Simulation summary

Within HSE, Se1 Si2 in Cmcm, No. 63 is found to have a computed electronic band gap of 0.51 eV.
Within r²SCAN, the (041) surface plane of Al4 Ni1 Sr1 in Cmcm, No. 63 (no spin) is found to have a vacuum work function of 3.78 eV.
Fe8Al2Si in C2/m was studied in r²SCAN, where its shear modulus of elasticity equals 55 GPa and its Young's modulus E equals 147 GPa.
Within r²SCAN, the (10-17) surface of Ti7Ni6 in R-3m is found to have a surface energy of 2.29 J/m2.
BiIn4Te3 in I4/mmm was studied in r²SCAN, with independent particles, where its extinction coefficient κ of the film at a wavelength of 193 nm equals 1.77 and its refractive index n of the film at 193 nm equals 1.21.
Within HSE06+D3, F4 Se1 in P2_12_12_1, No. 19 is found to have a V/N of 16.3 Å3/atom.
As measured, Si2 Y1 (phase not stated) has a work function of 3.48 eV (thermionic emission). Within r²SCAN, the (151) surface plane of Si2 Y1 in Cmmm, No. 65 is found to have a vacuum work function of 3.86 eV.
Within AMSET without the carriers' screening of phonons (r²SCAN's bands fitted to HSE06's, with spin-orbit coupling), Cs2 Te3 in Cmc2_1, No. 36 is found to have a POP share of the total electron scattering rate at 300 K (pure crystal) of 92 %, an AMSET n-type PF_best/PF_worst at 300 K and the optimal doping for the best axis of 33.3, a peak n-type thermoelectric power factor S²σ at 300 K along the most favorable axis, from AMSET of 9.0 μW/(cm K²), an electron conductivity σ_n at 300 K (10¹⁹ electrons/cm³, AMSET) of 58 S/cm and an AMSET carrier mobility at an n-type doping level of 10¹⁹ cm⁻³ and T = 300 K of 36 cm²/Vs.